## NaTi2(PO4)3 in R-3c, holes
HSE06 + spin-orbit coupling results
S at carrier concentration 1e+18 cm⁻³ and T = 900 K: 716 μV/K
S at carrier concentration 1e+19 cm⁻³ and T = 900 K: 518 μV/K
S at carrier concentration 1e+20 cm⁻³ and T = 900 K: 320 μV/K
S at carrier concentration 1e+21 cm⁻³ and T = 900 K: 130 μV/K

## SrCaTi2O6 in Pmc21, electrons
r²SCAN + spin-orbit coupling results
S at carrier concentration 1e+18 cm⁻³ and T = 900 K: -789 μV/K
S at carrier concentration 1e+19 cm⁻³ and T = 900 K: -591 μV/K
S at carrier concentration 1e+20 cm⁻³ and T = 900 K: -394 μV/K
S at carrier concentration 1e+21 cm⁻³ and T = 900 K: -206 μV/K

## monoclinic Ta2PdS6 in #12, free carriers (electrons)
HSE06 + spin-orbit coupling results
S at carrier concentration 1e+18 cm⁻³ and T = 900 K: 28 μV/K
S at carrier concentration 1e+19 cm⁻³ and T = 900 K: -20 μV/K
S at carrier concentration 1e+20 cm⁻³ and T = 900 K: -231 μV/K
S at carrier concentration 1e+21 cm⁻³ and T = 900 K: -99 μV/K

## rhombohedral BaMg(SO4)2 in #148, free carriers (electrons)
r²SCAN + spin-orbit coupling results
S at carrier concentration 1e+18 cm⁻³ and T = 900 K: -577 μV/K
S at carrier concentration 1e+19 cm⁻³ and T = 900 K: -381 μV/K
S at carrier concentration 1e+20 cm⁻³ and T = 900 K: -205 μV/K
S at carrier concentration 1e+21 cm⁻³ and T = 900 K: -109 μV/K

## monoclinic YAg3P2S8 in #15, hole transport
r²SCAN + spin-orbit coupling results
S at carrier concentration 1e+18 cm⁻³ and T = 900 K: 779 μV/K
S at carrier concentration 1e+19 cm⁻³ and T = 900 K: 580 μV/K
S at carrier concentration 1e+20 cm⁻³ and T = 900 K: 382 μV/K
S at carrier concentration 1e+21 cm⁻³ and T = 900 K: 186 μV/K

## tetragonal ordered AlAs0.5P0.5 in #122, free carriers (electrons)
HSE06 + spin-orbit coupling results
S at carrier concentration 1e+18 cm⁻³ and T = 900 K: -601 μV/K
S at carrier concentration 1e+19 cm⁻³ and T = 900 K: -403 μV/K
S at carrier concentration 1e+20 cm⁻³ and T = 900 K: -214 μV/K
S at carrier concentration 1e+21 cm⁻³ and T = 900 K: -73 μV/K

## triclinic ordered In0.25Ga1.75O3 in #2, hole transport
r²SCAN + spin-orbit coupling results
S at carrier concentration 1e+18 cm⁻³ and T = 900 K: 834 μV/K
S at carrier concentration 1e+19 cm⁻³ and T = 900 K: 635 μV/K
S at carrier concentration 1e+20 cm⁻³ and T = 900 K: 437 μV/K
S at carrier concentration 1e+21 cm⁻³ and T = 900 K: 237 μV/K

## hexagonal ordered Cs0.5Li0.5NH2 in #180, hole transport
r²SCAN + spin-orbit coupling results
remark: The holes are so heavy that they may hop rather than move in bands, which the calculation assumes
S at carrier concentration 1e+18 cm⁻³ and T = 900 K: 811 μV/K
S at carrier concentration 1e+19 cm⁻³ and T = 900 K: 612 μV/K
S at carrier concentration 1e+20 cm⁻³ and T = 900 K: 414 μV/K
S at carrier concentration 1e+21 cm⁻³ and T = 900 K: 211 μV/K

## triclinic C16H20FeN14S2 in #2, free carriers (electrons)
r²SCAN + spin-orbit coupling results
remark: The electrons are so heavy that they may hop rather than move in bands, which the calculation assumes
S at carrier concentration 1e+18 cm⁻³ and T = 900 K: -793 μV/K
S at carrier concentration 1e+19 cm⁻³ and T = 900 K: -595 μV/K
S at carrier concentration 1e+20 cm⁻³ and T = 900 K: -396 μV/K
S at carrier concentration 1e+21 cm⁻³ and T = 900 K: -198 μV/K

## stannite Cu2ZnGeTe4, hole transport
r²SCAN + spin-orbit coupling results
remark: The undoped crystal's own electrons and holes change the coefficient by 10 μV/K or more up to 10²⁰ per cm³ at 300 K, up to 10²⁰ at 600 K and up to 10²⁰ at 900 K, and the second set's often at heavier doping and lower temperature too. Those values, of which some even have their sign reversed, hang on the overlap, and on giving electrons and holes the same relaxation time. r2SCAN can close a real gap. HSE06 gives these bands a gap of 0.22 eV
S at carrier concentration 1e+18 cm⁻³ and T = 900 K: -3 μV/K
S at carrier concentration 1e+19 cm⁻³ and T = 900 K: 1 μV/K
S at carrier concentration 1e+20 cm⁻³ and T = 900 K: 36 μV/K
S at carrier concentration 1e+21 cm⁻³ and T = 900 K: 93 μV/K

## tetragonal ordered GaSb0.75As0.25 in #121, hole transport
HSE06 + spin-orbit coupling results
S at carrier concentration 1e+18 cm⁻³ and T = 900 K: 404 μV/K
S at carrier concentration 1e+19 cm⁻³ and T = 900 K: 366 μV/K
S at carrier concentration 1e+20 cm⁻³ and T = 900 K: 189 μV/K
S at carrier concentration 1e+21 cm⁻³ and T = 900 K: 77 μV/K

## As2Te2Se in R-3m, electrons
HSE06 + spin-orbit coupling results
S at carrier concentration 1e+18 cm⁻³ and T = 900 K: -239 μV/K
S at carrier concentration 1e+19 cm⁻³ and T = 900 K: -356 μV/K
S at carrier concentration 1e+20 cm⁻³ and T = 900 K: -224 μV/K
S at carrier concentration 1e+21 cm⁻³ and T = 900 K: -132 μV/K